Simulation summary

Compound & Space group & System & Functional & Remark & Result \\
\hline
NbW6Mo5 & Immm & neutral H interstitial, 24-atom cell & BEEF-vdW & - & density of states N(E) averaged over approximately E$_F$ ± 0.4 eV 0.496 states/eV per atom \\
Hf2TaS2Se4 & P3m1 & neutral Se vacancy (site 4 of 4), 36-atom cell & r2SCAN+rVV10+SOC & - & density of states N(E) averaged over approximately E$_F$ ± 0.4 eV 0.202 states/eV per atom \\
AlCaCu$_2$ & P6$_3$/mmc & neutral missing copper atom ($\mathrm{v_{Cu}}$), calculated in a cell of 32 atoms & r2SCAN+D4 & - & density of states N(E) averaged over approximately E$_F$ ± 0.4 eV 0.443 states/eV per atom \\
Y2Pt3CuGa4 & C222 & Hf substituting for Y, 1 in 6 & PBEsol & - & density of states N(E) averaged over approximately E$_F$ ± 0.4 eV 0.530 states/eV per atom \\
Ca$_5$HSn$_3$ & Fmmm & neutral missing hydrogen atom ($\mathrm{v_{H}}$), calculated in a cell of 36 atoms & HSE06 & - & density of states N(E) averaged over approximately E$_F$ ± 0.4 eV 0.386 states/eV per atom \\
In$_2$Pt$_9$Zn & P4/mmm & neutral missing platinum atom ($\mathrm{v_{Pt}}$) (site 1 of 4), calculated in a cell of 24 atoms & r2SCAN & - & density of states N(E) averaged over approximately E$_F$ ± 0.4 eV 0.740 states/eV per atom \\
C$_3$NSc$_8$ & R$\bar{3}$m & neutral missing scandium atom ($\mathrm{v_{Sc}}$) (next to 2 C and 1 N), calculated in a cell of 24 atoms & N12 & - & density of states N(E) averaged over approximately E$_F$ ± 0.4 eV 0.779 states/eV per atom \\
Ir$_2$PtRh$_9$ & P4/mmm & gold incorporated on the platinum sublattice ($\mathrm{Au_{Pt}}$), 1 out of 4 & r2SCAN+rVV10 & - & density of states N(E) averaged over approximately E$_F$ ± 0.4 eV 1.240 states/eV per atom \\
NbAu2 & P6/mmm & Re substituting for Au, 16.7% Re & PBEsol & - & density of states N(E) averaged over approximately E$_F$ ± 0.4 eV 0.803 states/eV per atom \\
La$_2$N$_2$Ni & I4/mmm & neutral missing nickel atom ($\mathrm{v_{Ni}}$), calculated in a cell of 25 atoms & HSEsol & - & density of states N(E) averaged over approximately E$_F$ ± 0.4 eV 0.143 states/eV per atom \\
SrCaRh2Ge2 & P4mm & Sc substituting for Ca, 1 in 4 & r2SCAN & - & density of states N(E) averaged over approximately E$_F$ ± 0.4 eV 0.536 states/eV per atom \\
NiAs-type ScTe & P63/mmc & Pb substituting for Sc, 1 in 24 & HISS & - & density of states N(E) averaged over approximately E$_F$ ± 0.4 eV 0.423 states/eV per atom \\
Pd$_4$S$_3$Te$_5$ & P3m1 & neutral antisite tellurium on the sulfur sublattice ($\mathrm{Te_{S}}$) (site 3 of 3), calculated in a cell of 36 atoms & SCAN+rVV10 & - & density of states N(E) averaged over approximately E$_F$ ± 0.4 eV 0.441 states/eV per atom \\
HfTaB4 & P6/mmm & neutral Ta-on-Hf antisite, 54-atom cell & HSE06 & - & density of states N(E) averaged over approximately E$_F$ ± 0.4 eV 0.213 states/eV per atom \\
Ir$_3$MoZr$_4$ & I4/mmm & - & HSE06 & - & density of states N(E) averaged over approximately E$_F$ ± 0.4 eV 0.324 states/eV per atom \\
GaRh$_6$Sc$_5$ & Immm & - & LDA & - & density of states N(E) averaged over approximately E$_F$ ± 0.4 eV 0.359 states/eV per atom \\
BaIr$_4$Si$_4$ & I4/m & - & rev-vdW-DF2 & - & density of states N(E) averaged over approximately E$_F$ ± 0.4 eV 0.277 states/eV per atom \\
C$_2$SiTaTi$_2$ & P$\bar{3}$m1 & neutral interstitial boron ($\mathrm{B_{i}}$), calculated in a cell of 48 atoms & r2SCAN+SOC & - & density of states N(E) averaged over approximately E$_F$ ± 0.4 eV 0.299 states/eV per atom \\
NiPtSi2 & Pmn21 & - & LDA (VWN) & - & density of states N(E) averaged over approximately E$_F$ ± 0.4 eV 0.292 states/eV per atom \\
AgBa$_2$IrN & P4/mmm & carbon incorporated on the nitrogen sublattice ($\mathrm{C_{N}}$), 1 out of 6 & PBEsol & - & density of states N(E) averaged over approximately E$_F$ ± 0.4 eV 0.384 states/eV per atom \\
Y4Sc4CdIn23 & I4/mmm & - & mBEEF & - & density of states N(E) averaged over approximately E$_F$ ± 0.4 eV 0.414 states/eV per atom \\
AgY$_5$ & P4/mmm & tantalum incorporated on the yttrium sublattice ($\mathrm{Ta_{Y}}$) (site 1 of 3), 1 out of 20 & r2SCAN+SOC & - & density of states N(E) averaged over approximately E$_F$ ± 0.4 eV 1.296 states/eV per atom \\
Cu$_6$NbTe$_8$W & P$\bar{4}$m2 & - & PBEsol & - & density of states N(E) averaged over approximately E$_F$ ± 0.4 eV 0.555 states/eV per atom \\
F$_6$PdZn$_2$ & P$\bar{3}$1m & neutral interstitial hydrogen ($\mathrm{H_{i}}$), calculated in a cell of 27 atoms & WC & doubtful: a missing or small moment may come from starting with too little spin, or none & density of states N(E) averaged over approximately E$_F$ ± 0.4 eV 0.494 states/eV per atom \\
T′-lanthanum cuprate & I4/mmm & tellurium incorporated on the copper sublattice ($\mathrm{Te_{Cu}}$), 1 out of 5 & rev-vdW-DF2+U & doubtful: the average over energy may be far from the value at the Fermi level itself, and can even change the other way & density of states N(E) averaged over approximately E$_F$ ± 0.4 eV 0.192 states/eV per atom \\
AuMgSc & P$\bar{6}$2m & zinc incorporated on the gold sublattice ($\mathrm{Zn_{Au}}$) (next to 3 Mg and 6 Sc), 1 out of 9 & HISS & - & density of states N(E) averaged over approximately E$_F$ ± 0.4 eV 0.608 states/eV per atom \\
Fe$_3$Hf$_2$Sn & P6$_3$/mmc & neutral antisite iron on the tin sublattice ($\mathrm{Fe_{Sn}}$), calculated in a cell of 36 atoms & r2SCAN+rVV10 & - & density of states N(E) averaged over approximately E$_F$ ± 0.4 eV 0.551 states/eV per atom; spin polarization around the Fermi energy -9.90 %; net magnetic moment of the simulation cell (spin only) 32.32 μ_B; largest on-site spin moment 2.706 μ_B \\
Fe$_6$Ga$_6$Mn & Immm & neutral missing gallium atom ($\mathrm{v_{Ga}}$) (6-fold site), calculated in a cell of 26 atoms & HISS & - & density of states N(E) averaged over approximately E$_F$ ± 0.4 eV 0.237 states/eV per atom; spin polarization around the Fermi energy -7.93 %; net magnetic moment of the simulation cell (spin only) 37.55 μ_B; largest on-site spin moment 4.096 μ_B \\
CoFe$_7$ & Pmmm & - & PBEsol & - & density of states N(E) averaged over approximately E$_F$ ± 0.4 eV 0.866 states/eV per atom; spin polarization around the Fermi energy 23.66 %; largest on-site spin moment 2.528 μ_B \\
AgSnY$_2$ & P4/mmm & - & HSE06 & - & density of states N(E) averaged over approximately E$_F$ ± 0.4 eV 0.607 states/eV per atom \\
HfB12 & Fm-3m & - & r2SCAN+rVV10 & - & density of states N(E) averaged over approximately E$_F$ ± 0.4 eV 0.097 states/eV per atom \\
Ni6In2C & Fm-3m & - & LDA & - & density of states N(E) averaged over approximately E$_F$ ± 0.4 eV 0.530 states/eV per atom \\